Computed values

TiVGe in I4/mmm | SevenNet-0 (machine-learned potential) | lowest optical phonon at the zone centre (negative if imaginary) 107.6 cm⁻¹
trigonal AlBN2 in P3m1, no. 156, pressure: 4 GPa | DFT-PBEsol | volume 8.1 Å³ per atom
MoVSe4 in P-6m2 | SCAN | magnetic moment 0.17 μB per atom
tetragonal NbWRhAl in P4mm, no. 99 | DFT-PBEsol | lowest optical phonon at the zone centre (negative if imaginary) 95.04 cm⁻¹
ZnPtPd2 in P4/mmm | DFT-PBEsol | lowest optical phonon at the zone centre (negative if imaginary) 126.0 cm⁻¹ | resistivity from phonons at 300 K (in the basal plane) 12.99 μΩ cm | resistivity from phonons at 300 K (along c) 11.98 μΩ cm | electron-phonon coupling constant λ 0.419 | electrons' mean free path at 300 K 6.603 nm
tetragonal CdTi2Mo in P4/mmm, no. 123 | PET-OMat-S (machine-learned potential) | lowest optical phonon at the zone centre (negative if imaginary) 116.0 cm⁻¹
trigonal Pb2CdI6 in P-31m, no. 162 | rVV10 (remark: without LO-TO splitting) | highest zone-center phonon 114 cm⁻¹
rhombohedral CS14 in R-3m, no. 166, pressure: 3 GPa | rVV10 (remark: without LO-TO splitting) | highest zone-center phonon 1484 cm⁻¹
V2Pt3Ir3 in P-6m2 | DFT-r2SCAN | phonon-limited resistivity at 300 K 37.7 μΩ cm
tetragonal Rh2CuAl in P4/mmm, no. 123 | AM05 | density of states within about 0.2 eV of the Fermi level 1.001 states/eV per atom | mean Fermi velocity 2.826 10⁵ m/s
orthorhombic Ag2Te in P212121, no. 19 | DFT-r2SCAN | calculated band gap 0.18 eV; vs experiment: Ag2Te (α, monoclinic, P21/c): band gap 0.1 eV
monoclinic Ag2CdGeSe2Te2 in C2, no. 5 | DFT-r2SCAN (remark: doubtful: the gap is so narrow that the bands may be inverted) | hole mass (harmonic mean over directions) 0.568 m_e